DFT results

RhCl(CO)₂* dissociation to Rh(CO)₂* + Cl* on CO/Rh(211) with 7.5 CO species/nm², slab area 1.07 × 10⁻¹⁴ cm² per cell by rev-vdW-DF2 => length of the breaking Rh-Cl bond in the transition state 3.11 angstrom, TS imaginary mode frequency with a frozen slab (absolute value) 36 cm^-1, net atomic Bader charges summed over the adsorbate in the transition state -0.37 e, zero-point energy contribution to the forward activation barrier -0.02 eV